Simulation summary

* CaMnAsH (P4/nmm): PBEsol calculated band gap 0.0 eV